First-principles data

crystal  symmetry  case  method  remark  result
NbS2Br2  P-1  -  DD-PBE0  -  theoretical band gap 2.71 eV
W2B  I4/mcm  under uniaxial strain of +4.5% in the [100] direction  PET-OMAD-S (machine-learned potential)  without LO-TO splitting  highest zone-center phonon frequency 548 cm⁻¹
Ge2Sn4Se5Te  P3m1  -1% biaxial strain in the (11-20) plane  HSE12  -  theoretical smallest direct gap 0.524 eV
CsNbS3  Amm2  -  HSE06  doubtful: it includes the strain energy of another functional's geometry  formation energy -1.12 eV per atom
BaMgAlSn2  I-4m2  shear strain of +2.25% between the [001] and [100] directions  HSE06  -  density of states within about 0.2 eV of the Fermi level 0.387 states/eV per atom; energy relative to the unstrained cell 0.885 meV/atom; shear stress 0.424 GPa
ZrTiNi2Ge4  P4mm  -  PBEsol  -  theoretical band gap 0.00 eV
ZrAuAgZn  Imm2  -  r²SCAN+D3(BJ)-ATM  -  density of states within about 0.4 eV of the Fermi level 0.385 states/eV per atom
LiRh2Al  Fm-3m  at the lattice parameters of MnRh2Al  LDA  without LO-TO splitting  highest zone-center phonon frequency 437 cm⁻¹